We ran HSE03 on Fe4PdNi5(110) (Pmmm, #47) (d_slab = 6.1 Å) (remark: doubtful: it includes the strain energy of another functional's geometry) and found that its surface energy is 1.80 J/m2.
We ran r2SCAN+SOC on the (010) surface of Ti2W (P21/m) (11.2 Å film) and found that its work function is 4.38 eV.
When bromine on the selenium site (Br_Se) (site 1 of 6) in Cd2Zn2Se3Te (Cm, #8) (1 out of 12) is calculated with PBEsol (remark: doubtful: it relaxed to a cell whose proportions differ from the given one's by over 8%), the substitution energy is 0.81 eV.
When bismuth on the cadmium site (Bi_Cd) (site 3 of 4) in Cd4Zn2Se3Te3 (P3m1, #156) (1 out of 12) is calculated with r2SCAN, the substitution energy is 2.39 eV.